Simulation summary

Q: What does r2SCAN+rVV10 give for a free-standing (111) film of 6 cation layers cut from polar orthorhombic (Pca21) ZrO2 (polar axis c, 1×2 cell, with 2 × (OH⁻ added on the positive face and H⁺ added on the negative face) per 92 Å² cell) (remark: not checked against measurements)?
A: The σ_surf along the 7.17 Å cell vector (tension-positive convention) is 4.54 N/m, the τ⊥ (surface stress normal to the 7.17 Å cell edge, tension positive) is 3.16 N/m and the magnitude of the surface shear stress along the 7.17 Å cell edge is 0.35 N/m.